Crystal & Space group & Case & Theory & Remark & Result \\
\hline
Sc(C2H4)I2(a) → ScI2(a) + C2H4(a), Al3Sc(111), Al/Sc termination & - & - & r²SCAN+rVV10//rev-vdW-DF2 & this method puts whole depositions too far uphill & reaction energy with each species adsorbed separately 0.01 eV \\
AlN(10-10) surface with each top-layer Al capped by one NH2 and each top-layer N by one H & - & band of the wag of NH2 bonded to Al and Mo (mixed with the twist of NH2 bonded to Al and Mo; one mode per cell) at the reacting site after the step N-H* + MoO2Cl2 → N-MoO2Cl* + HCl, simulation cell of 0.9 nm² & r²SCAN+rVV10 & not checked against measurements; the product may have lower forms & infrared band strength per cell for out-of-plane polarisation 6.3 km/mol \\
amorphous Al2O3 film surface with an areal OH density of 7.2/nm² & - & SiH2Cl2 adsorbed, supercell area of 1.11 nm² & r²SCAN+rVV10 & includes a surface proton's move; one patch of a glass that a learned potential made; the slab has a lower form & shortest adsorbate–surface Si–O distance (Si of the adsorbate, O of the surface) 1.87 Å; shortest adsorbate–surface Cl–H distance (Cl of the adsorbate, H of the surface) 2.15 Å; maximum fractional increase in the molecule's Si-Cl bond length upon adsorption 13 %; Bader charge of the adsorbate 0.02 e \\
WC & P-6m2 & (0001) surface plane, WC structure, slab thickness 17.0 Å, relaxed in a 1×1 cell, interlayer spacing 1.42 Å at the cut, C and W terminations on opposite surfaces, C-terminated side, W at a depth of 1.08 Å from the outermost atom & DFT-r2SCAN & - & vertical shift from the bulk lattice site (positive towards the vacuum) 0.06 Å; displacement parallel to the surface from the ideal bulk site 0.00 Å; QTAIM atomic charge 1.60 e; closest W-C contact 1.999 Å \\
reaction Ni(CH2CHCH2)2(g) + H2(g) → Ni(s) + 2 CH3CHCH2(g) & - & - & optB88-vdW//rev-vdW-DF2 & this method missed its lab check, putting depositions too far uphill & electronic energy change of the reaction, ΔE -1.66 eV; Gibbs reaction energy at 200 °C, all gases at 1 bar each -1.73 eV; Gibbs reaction energy at 300 °C, all gases at 1 bar each -1.79 eV; Gibbs reaction energy at 400 °C, all gases at 1 bar each -1.83 eV \\
out-diffusion of nitrogen at the stepped (211) surface of iridium & - & N coverage 1.4 nm⁻², lowest-energy subsurface site (depth ≤ 2.15 Å) → lowest-energy adsorption site & RPBE + harmonic transition-state theory on rescaled rev-vdW-DF2 geometries and vibrations & - & log₁₀[k(200 °C)/s⁻¹] 11.8; log₁₀[k(300 °C)/s⁻¹] 12.1; log₁₀[k(400 °C)/s⁻¹] 12.2 \\
low-density a-InGaZnO4 (ρ = 4.75 g/cm³) & - & Ga atom (bonded to 4 O at 1.81 to 1.90 Å), defect-free quenched configuration #2 & HSE06 on r²SCAN geometries & such values missed their lab check; a learned potential made the glass & ⁷¹Ga quadrupolar coupling constant C_Q 17.0 MHz \\
fourth transition state in the aqueous cleavage of the Si-N bond of Si(NH2)3-N(SiH3)2 (a cluster model of silicon nitride) by HF & - & 3 further explicit waters, etchant at 1 mol/L, associative path; at this point: 2 H transfers & ωB97M-V/SMD//B3LYP-D4 & - & Wiberg bond index (WBI) for the Si-N bond to the departing group 0.38; IAO partial charge of the central Si 1.75 e; net atomic charge of the leaving N from IAO population analysis -1.10 e \\